## η2-CuAl (space group C2/m)
DFT-r2SCAN results
C44: 89.9 GPa
C55: 70.4 GPa
C66: 78.0 GPa
C15: 18.1 GPa
C25: 0.1 GPa
C35: 6.9 GPa

## HgZnS2 (space group Pmc21)
DFT-r2SCAN results
electron effective mass for density of states calculations: 0.12 mₑ
effective density of states in the conduction band at 300 K: 1.1e+18 cm^-3
splitting between the lowest and second-lowest conduction bands: 1.15 eV
hole effective mass: 0.70 mₑ
valence-band density-of-states effective mass: 0.90 mₑ
effective density of states in the valence band at 300 K: 2.1e+19 cm^-3

## In4PbBi3 (space group I4/mcm)
r2SCAN+rVV10 results
Bi 6s PDOS per atom integrated over occupied states: 1.8
band center ε_6s − EF of occupied Bi states: -10.62 eV
Bi 6p PDOS per atom integrated over occupied states: 3.2
band center ε_6p − EF of occupied Bi states: -2.53 eV

## AgPb5Br12 (space group C2/m)
DFT-HSE06 results
largest sphere-integrated Ag moment magnitude: 0.33 μB
largest sphere-integrated Br moment magnitude: 0.13 μB

## Ra2NpCmO6 (space group C2/m)
DFT-r2SCAN results
total moment μ_tot: 0.00 μB per formula unit

## Ca4In3Ge4 (space group C2/m)
DFT-r2SCAN results
(ρλ)_max (worst transport axis): 50.7 ×10⁻¹⁶ Ω m²

## Y2AuAl8 (space group P4/mmm)
DFT-r2SCAN results
450 nm reflectance: 62 %
550 nm reflectance: 57 %
633 nm reflectance: 53 %
650 nm reflectance: 53 %

## Li4Ca(BO3)2 (space group Pnnm)
r2SCAN shifted to the HSE06 gap results
refractive index n (λ → ∞): 1.60
electronic dielectric constant: 2.55
n at 589 nm: 1.61
birefringence Δn at long wavelengths: 0.064
birefringence value (Δn) at λ = 589 nm: 0.067
Abbe's number: 68

## C8H13Cl2N5O4Zn (space group P-1)
r2SCAN+rVV10 results
shortest Zn–Cl distance: 2.20 Å
shortest H–Cl distance: 2.24 Å

## CsCo2Se3 (space group Cmcm)
r2SCAN+rVV10 results
shortest Co–Se distance: 2.31 Å
shortest Cs–Se distance: 3.61 Å

## La2Ag4Ga3Sn (space group P-4m2)
DFT-r2SCAN results
hyperbolic bandwidth: 0.00 eV
average interband ε₂ between 800 and 2500 nm: 30

## AgSbOS (space group P21)
r2SCAN shifted to the HSE06 gap results
refractive index n (λ → ∞): 2.51
electronic dielectric constant: 6.31
n at 589 nm: 2.79
birefringence Δn at long wavelengths: 0.129
birefringence value (Δn) at λ = 589 nm: 0.267
direct optical absorption onset E_onset at 1 μm⁻¹: 2.01 eV